formula; case; theory; remark; integrated IR absorption intensity per cell, polarised along the surface normal [km/mol]
α-cristobalite SiO2(101) with 4.9 single silanols per nm²; "band of the rock of CH3 bonded to Si (the highest in wavenumber of 3 such; 3 modes per cell) at the reacting site before the step O-SiMe3* + BCl3 → O-BCl2* + SiMe3Cl (earlier: SiMe3(NMe2) binds at O-H and loses NMe2 as HNMe2), 1.6 nm² cell"; DFT-PBEsol; not checked against measurements; 32